Calculated properties

## trigonal As2MgO6 [P-31m, #162]
DFT-r2SCAN results
bulk modulus K: 156 GPa

## ScPS2Se2 [C2]
DFT-PBEsol results
bulk modulus K: 28 GPa